Within r²SCAN, rhombohedral Li4Pd3Si (R32, no. 155) is found to have a colour CIELAB (L*) of 77, a colour CIELAB (a*) of 1, a colour CIELAB (b*) of 0.00 and a colour CIELAB (C*) of 1.
Within r²SCAN+rVV10, orthorhombic Sr2BiSb2 (Immm, no. 71) is found to have a colour CIELAB (L*) of 75, a colour CIELAB (a*) of 0.00, a colour CIELAB (b*) of -1 and a colour CIELAB (C*) of 1.